[r2SCAN-D4//ωB97X-D3(BJ)] the gas-phase dissociative ionization e⁻ + GeCl2(NHMe2) → GeCl(NHMe2) + Cl⁺ + 2 e⁻ (remark: not checked against measurements): thermochemical threshold at 0 K = 17.21 eV
[PBE0-D3(BJ)//ωB97X-D3(BJ)] Zn⁺ + OH⁻ ion-pair channel in electron collisions with gas-phase Zn(OH) (remark: not checked against measurements): thermochemical threshold at 0 K = 9.49 eV
[B2GP-PLYP-D3(BJ)//ωB97X-D3(BJ)] the gas-phase dissociative ionization e⁻ + Rh(allyl)(CO)3 → Rh(CO)3⁺ + allyl + 2 e⁻ (remark: not checked against measurements): thermochemical threshold at 0 K = 10.27 eV
[PBE0-D3(BJ)//ωB97X-D3(BJ)] dissociative electron ionisation of an isolated WSCl molecule into WS⁺, atomic chlorine and 2 outgoing electrons (remark: not checked against measurements): thermochemical threshold at 0 K = 12.23 eV
[ωB97M-V//ωB97X-D3(BJ)] dissociative electron ionisation of an isolated SI2 molecule into SI⁺, atomic iodine and 2 outgoing electrons (remark: not checked against measurements): thermochemical threshold at 0 K = 10.58 eV
[PBE0-D3(BJ)//ωB97X-D3(BJ)] the gas-phase dissociative ionization e⁻ + IrOI2 → IrI2⁺ + O + 2 e⁻ (remark: not checked against measurements; a ground state's spin is unsure): thermochemical threshold at 0 K = 13.30 eV
[PBE0-D3(BJ)//ωB97X-D3(BJ)] gas-phase dissociative electron attachment e⁻ + RhCp(CO) → Rh(CO) + Cp⁻ (remark: not checked against measurements; a ground state's spin is unsure): thermochemical threshold at 0 K = 1.18 eV
[ωB97M-V//ωB97X-D3(BJ)] gas-phase reaction e + BHBr2 → BHBr + Br⁺ + 2e (remark: not checked against measurements): thermochemical threshold at 0 K = 16.11 eV